First-principles data

According to DFT-r2SCAN, Y3Cu2 (Cmmm) has a magnetic moment of 0.00 μB per atom.